Computed values

Task: estimate the vdW-DF-cx result for rocksalt InAs(110) surface (t$_{film}$ = 12.0 Å) (remark: doubtful: it includes the strain energy of another functional's geometry).
Answer: γ$_{surf}$ 0.75 J/m^2
Experimentally, InAs (F-43m) has a surface energy of 0.43 J/m² (single crystal, (110) face, indentation).

Task: estimate the DFT-PBEsol result for arsenic-site tin (site 3 of 4) in triclinic Ga$_{4}$Al$_{3}$As$_{4}$Sb$_{3}$ (space group No. 1) (substituted fraction x = 1/8).
Answer: energy of substitution 1.30 eV

Q: What does HISS give for the (010) surface of KLiCu2Cl4 (space group I222) (11.0 Å film)?
A: The calculated bandgap energy is 4.80 eV.

Task: estimate the HSE12s result for monoclinic In$_{2}$ZrF$_{6}$(010) surface (space group No. 12) (t$_{film}$ = 3.9 Å).
Answer: electron affinity 2.81 eV